Computed values

We ran HSE on C_i near the SiO$_{2}$/4H-SiC(1$\bar{1}$00) interface (3.9 Å into the 4H-SiC from interface 1, bonded to 1 C + 2 Si at charge +2, bonded to 1 C + 3 Si at charge -2) (remark: one site in one model; this method missed its lab check) and found that its thermodynamic charge-state transition energy (+2/+1) measured from the valence band top of 4H-SiC is 0.81 eV, its (+2/+1) level below E$_{C}$ of 4H-SiC is 2.32 eV, its (+2/+1) charge transition level above the a-SiO$_{2}$ VBM is 2.97 eV, its depth of the (+2/+1) defect level below the conduction band edge of amorphous SiO$_{2}$ is 4.50 eV, its thermodynamic charge-state transition energy (+1/0) measured from the valence band top of 4H-SiC is 1.38 eV and its (+1/0) level below E$_{C}$ of 4H-SiC is 1.75 eV.